DFT results

1. Nb2CN (P-3m1, No. 164), +2% biaxial strain in (0001), no Poisson relaxation: PBEsol density of states within about 0.2 eV of the Fermi level 0.462 states/eV per atom, energy relative to the unstrained cell 19.18 meV/atom, mean in-plane stress, positive in tension 14.16 GPa
2. VMo3N4 (P-3m1, No. 164): PBEsol density of states within about 0.2 eV of the Fermi level 0.414 states/eV per atom